compound	symmetry	system	functional	computed energy band gap [eV]	measured
Ge1 In1 Ir2	P4/mmm	-	DFT-PBEsol	0.0	-
Al3 Ni1	C2/m	-	DFT (r2SCAN)	0.0	Al3 Ni1 (Pnma): band gap 0 eV (metallic, no gap)
As1 Bi3 K1 Rb3 Sr4	I4mm	-	hybrid DFT (HSE06)	1.2	-
C1 Ga2 Gd6 O1	Fm-3m	-	DFT (r2SCAN)	0.0	-
Al1 O3 Ti1	R-3	+1% (0001) biaxial strain, out-of-plane dimension fixed	DFT-PBEsol	0.0	-
Nb2CuGe	P4/mmm	-	rSCAN	0.0	-
BiGaSeO6	P312	-	hybrid DFT (HSE06)	3.0	-
Ba1 Li2 S4 Si1	I-42m	fixed Li2RaSiS4 cell	HISS	4.2	-
double perovskite Ca2LaTaO6	-	-	DD-PBE0+SOC	6.1	-
Pt1 Se2	Fd-3m	fixed PtS2 cell	DFT (LDA)	0.2	Pt1 Se2 (1T, P-3m1): band gap 0.62 eV (film, bilayer, scanning tunneling spectroscopy)
C1 Ga1 O1 Sc1	R-3m	-	hybrid DFT (HSE06)	1.4	-
beta-W	-	+2.4% biaxial strain parallel to (110)	DFT-PBEsol	0.0	unstrained W (β, Pm-3n): band gap 0 eV (a metal, no gap)